hydroxylated anatase TiO2(001) slab with 4.7 terminally bound OH per nm² of surface, surface Ti atom (bonded to 5 O, and to F of the adsorbate; 1.6 Å below the adsorbate-free surface's top heavy atom; one of 2 alike) beside intact adsorbed ClF3, surface concentration Γ = 0.78 nm⁻² by r²SCAN on r²SCAN+rVV10 geometries (remark: the real surface's full reconstruction is left out; partly dissociated, with a bond stretched by over 18%) => ground-state Bader charge of Ti 2.34 e, final-state Bader charge of Ti, including the core-hole charge 2.14 e